Calculated properties

According to rev-vdW-DF2, the band of the O-H stretch of OH bonded to Hf and Si (one mode per cell) at the reacting site after the step O-H* + Hf(OEt)4 → O-Hf(OEt)3* + EtOH on α-cristobalite SiO2(101) with 4.9 single silanols per nm² (1.6 nm² cell) (remark: such values missed their lab check in r2SCAN+rVV10; the product may have lower forms) has a harmonic wavenumber of 3558 cm-1.